formula; case; method; remark; ⁷¹Ga quadrupolar coupling constant C_Q [MHz]
a-InGaO (In:Ga = 1:1); "Ga atom (bonded to 4 O; 3.34 Å from the defect) at an O vacancy (charge +2; the missing O was bonded to 2 In and 1 Ga; nearest metals In at 2.1 Å, Ga at 2.5 Å, In at 2.6 Å, In at 3.2 Å and In at 3.3 Å)"; LAK on r²SCAN geometries; "such values missed their lab check; a learned potential made the glass; includes a lasting rearrangement of the glass"; 10.4